Computed values

## Y3PtIn3Si2 (P-62m)
DFT (r2SCAN) results
PDOS(E_F) of yttrium 4d orbitals per eV per atom of Y: 0.66
PDOS(E_F) of platinum 5d orbitals per eV per atom of Pt: 0.41
PDOS(E_F) of indium 5s orbitals per eV per atom of In: 0.092
PDOS(E_F) of indium 5p orbitals per eV per atom of In: 0.28
PDOS(E_F) of silicon 3p orbitals per eV per atom of Si: 0.19

## K3GaSe3 (C2/m)
DFT (r2SCAN) results
r²SCAN energy gap without spin-orbit interaction: 2.71 eV

## Na3LiPa2S6 (C2/m)
DFT (r2SCAN) results
d_NN(Pa–S): 2.74 Å
d_NN(Li–S): 2.83 Å
d_NN(Na–S): 2.87 Å

## RhTe2S6 (C2/m)
r2SCAN+rVV10 results
N(E_F) including spin-orbit coupling: 0.16 per eV per atom

## LaMgRuIn3 (Pmma)
DFT (r2SCAN) results
computed bandgap: 0.00 eV

## Pb4LaSb3O13 (R3m)
DFT (r2SCAN) results
average QTAIM atomic volume of Pb: 22.5 Å^3
average QTAIM atomic volume of La: 18.3 Å^3
average QTAIM atomic volume of Sb: 9.0 Å^3
average QTAIM atomic volume of O: 14.0 Å^3

## CrTeS4 (P2/m)
r2SCAN+rVV10 results
per-atom electron population of the occupied Cr(3d) states: 4.7
centroid of the occupied Cr 3d PDOS (E_F = 0): -2.60 eV
per-atom electron population of the occupied Te(5s) states: 1.8
centroid of the occupied Te 5s PDOS (E_F = 0): -12.35 eV
per-atom electron population of the occupied Te(5p) states: 3.0
per-atom electron population of the occupied S(3p) states: 4.5

## Na2MnP2O7 (P1)
r2SCAN+U results
average QTAIM atomic volume of Na: 9.2 Å^3
average QTAIM atomic volume of Mn: 10.2 Å^3
average QTAIM atomic volume of P: 2.9 Å^3
average QTAIM atomic volume of O: 16.7 Å^3